bixbyite In2O3 (Ia-3), Ti on In's site next to Zn on In's site, charge +1, spin 1/2, on the In site with 6 O at a mean 2.19 Å and the In site with 6 O at a mean 2.19 Å, about C1 symmetry, nucleus: In with 6 O at 2.15 to 2.19 Å, 2.16 Å from the atom with the most spin by DD-PBE0 on HSE06 geometries (remark: a lower, rearranged state exists; the isotropic part lacks core polarization) → A_iso(¹¹⁵In) -118 MHz, ¹¹⁵In anisotropic HF coupling A_aniso (A∥ = A_iso + 2A_aniso) -3.29 MHz